Task: estimate the r²SCAN result for bulk AlSb (F-43m) in which 3.12% of the aluminum sites are occupied by germanium (impurity density 5.4×10²⁰ cm⁻³) (dopants: neutral and periodic, lattice: undoped r2SCAN+rVV10, site symmetry: -43m) (remark: not checked against measurements).
Answer: average distance from Ge to its nearest neighbors 2.725 Å, Ge off-centering distance 0.00 Å, total spin moment per impurity 0.23 Bohr magnetons and mean NN distance dNN of the replaced atom (undoped host) 2.667 Å